Calculations on ScIn3O6 (space group Pmn21, orthorhombic) with DFT (PBEsol) (remark: doubtful) yield a hole mass (harmonic mean over directions) of 3.996 m_e.